DFT results

| formula | case | theory | remark | result |
|---|---|---|---|---|
| inward H diffusion at Pd(111) | surface-to-subsurface absorption (depth ≤2.15 Å) of the weakest-bound H from a 15.1 nm⁻² layer (9 per cell), most stable site to most stable site, other adatoms kept on the surface, no tunneling correction | rev-vdW-DF2 + harmonic transition-state theory | not checked against measurements | log₁₀[k(200 °C)/s⁻¹] 7.5; log₁₀[k(300 °C)/s⁻¹] 8.5; log₁₀[k(400 °C)/s⁻¹] 9.2 |
| amorphous SrTiO3 network | reaction Ti-O + H2 → Ti-H + H-O of one molecule with one Ti-O bond, one scissile bond (1.79 Å, chosen for a low TS), attacked Ti center bound to 5 O, leaving-group O to 1 Ti and 3 Sr at 108°, 119° and 131° to the scissile bond | transition-state theory on r2SCAN+rVV10 | not checked against measurements; a learned potential made the glass; other bonds change too; the search is unsure in glasses with a metal; reducing the cations instead may be far more favourable; includes the molecule's move from another atom, where it may react more easily; the attacked bond doesn't fully break; no tunnelling or back reaction | log₁₀ of the elementary-step rate constant in s⁻¹ once the molecule has reached the bond, at 400 °C 10.1; log₁₀ of the elementary-step rate constant in s⁻¹ once the molecule has reached the bond, at 900 °C 11.2 |
| N out-diffusion at the Rh(100) surface | N_sub → N_ads between lowest-energy sites, starting depth ≤ 2.15 Å, weakest-bound of 3 adatoms per cell (5.2 nm⁻²), the rest coadsorbed | rev-vdW-DF2 + harmonic transition-state theory | not checked against measurements | log₁₀[k(200 °C)/s⁻¹] 11.8; log₁₀[k(300 °C)/s⁻¹] 12.0; log₁₀[k(400 °C)/s⁻¹] 12.2 |
| amorphous CaMgSi2O6 network | reaction Ca-O + H2 → Ca-H + H-O of one molecule with one Ca-O bond, one 2.47 Å bond picked as representative, attacked Ca with 5 O and leaving O with 1 Si + 2 Mg + 1 Ca at 92°/97°/117° to the bond | transition-state theory on r2SCAN+rVV10 | not checked against measurements; a learned potential made the glass; other bonds change too; the search is unsure in glasses with a metal; rough, as the saddle's unstable mode wasn't resolved; no tunnelling or back reaction | log₁₀ of the elementary-step rate constant in s⁻¹ once the molecule has reached the bond, at 400 °C -8.6; log₁₀ of the elementary-step rate constant in s⁻¹ once the molecule has reached the bond, at 900 °C 0.1 |
| inward H diffusion at Cu(100) | surface-to-subsurface absorption (depth ≤2.15 Å) of the weakest-bound H from a 15.4 nm⁻² layer (9 per cell), most stable site to most stable site, other adatoms kept on the surface, no tunneling correction | rev-vdW-DF2 + harmonic transition-state theory | not checked against measurements; a lower minimum on the outer side makes the barrier from there higher; rough, as the saddle is mainly a motion of other atoms; the saddle leads to a state with another adatom moved | log₁₀[k(200 °C)/s⁻¹] 9.7; log₁₀[k(300 °C)/s⁻¹] 10.3; log₁₀[k(400 °C)/s⁻¹] 10.7 |
| indiffusion of atomic oxygen at the aluminum/rhodium-terminated RhAl(110) surface | θ_O = 1.3 atoms/nm², lowest surface minimum → lowest subsurface minimum ≤ 2.15 Å deep | rev-vdW-DF2 + harmonic transition-state theory | not checked against measurements | log₁₀[k(200 °C)/s⁻¹] -22.7; log₁₀[k(300 °C)/s⁻¹] -16.6; log₁₀[k(400 °C)/s⁻¹] -12.2 |
| Cl migration toward the interior of θ-CuAl2 at its Al-terminated (001) surface | 1.4 × 10¹⁴ Cl atoms/cm², migration from the most favorable site no deeper than 2.15 Å to the most favorable one 2.15–5 Å deep | RPBE + harmonic transition-state theory on rescaled rev-vdW-DF2 geometries and vibrations | not checked against measurements | log₁₀[k(200 °C)/s⁻¹] 5.9; log₁₀[k(300 °C)/s⁻¹] 7.1; log₁₀[k(400 °C)/s⁻¹] 7.9 |
| amorphous TiO2 network | reaction Ti-O + CH3OH → Ti-OCH3 + H-O of one molecule with one Ti-O bond, for one 1.93 Å Ti–O bond selected for low product energy, attacked Ti coordinated by 5 O, leaving O by 2 Ti, Ti–O–Ti angle 155° | transition-state theory on r2SCAN+rVV10 | not checked against measurements; a learned potential made the glass; other bonds change too; the search is unsure in glasses with a metal; the attacked bond doesn't fully break; no tunnelling or back reaction | log₁₀ of the elementary-step rate constant in s⁻¹ once the molecule has reached the bond, at 400 °C 3.6; log₁₀ of the elementary-step rate constant in s⁻¹ once the molecule has reached the bond, at 900 °C 7.6 |
| inward migration of N at the (0001) surface of ferromagnetic Co | weakest-bound atom of a 10.5 atoms/nm² N adlayer (5 per supercell), from its preferred adsorption site to its preferred subsurface site in the top 2.15 Å, others still adsorbed | rev-vdW-DF2 + harmonic transition-state theory | not checked against measurements; a lower route may have been missed | log₁₀[k(200 °C)/s⁻¹] 3.8; log₁₀[k(300 °C)/s⁻¹] 5.4; log₁₀[k(400 °C)/s⁻¹] 6.5 |
| inward migration of B at Si-terminated MnP-type RhSi(011) | b < a < c, B coverage 1.3 nm⁻², from the lowest-energy adsorption site to the lowest-energy site at depth ≤ 2.15 Å | r2SCAN+rVV10 + harmonic transition-state theory on rescaled rev-vdW-DF2 geometries and vibrations | not checked against measurements | log₁₀[k(200 °C)/s⁻¹] 4.8; log₁₀[k(300 °C)/s⁻¹] 6.2; log₁₀[k(400 °C)/s⁻¹] 7.1 |
| amorphous La2Si2O7 network | reaction La-O + H2 → La-H + H-O of one molecule with one La-O bond, at one representative 2.43 Å La–O bond, attacked La coordinated by 8 O, leaving O by 1 Si and 2 La at 108° and 157° to that bond | transition-state theory on r2SCAN+rVV10 | not checked against measurements; a learned potential made the glass; other bonds change too; may be several orders of magnitude too high; the search is unsure in glasses with a metal; includes the molecule's move from another atom, where it may react more easily; rough, as the saddle's unstable mode wasn't resolved; the attacked bond doesn't fully break; no tunnelling or back reaction | log₁₀ of the elementary-step rate constant in s⁻¹ once the molecule has reached the bond, at 25 °C -13.2 |
| amorphous WO3 | reaction W-O + NH3 → W-NH2 + H-O of one molecule with one W-O bond, at one 1.7 Å bond picked as typical, with the attacked W bonded to 5 O, and the leaving O to 1 W | transition-state theory on r2SCAN+rVV10 | not checked against measurements; a learned potential made the glass; its cells are open ones, with large voids; may be several orders of magnitude too high; the search is unsure in glasses with a metal; the attacked bond doesn't fully break; no tunnelling or back reaction | log₁₀ of the elementary-step rate constant in s⁻¹ once the molecule has reached the bond, at 25 °C -16.1; log10 of the number of reactions per bond per second at 25 °C when equilibrated with the gas at 1 bar -16.1 |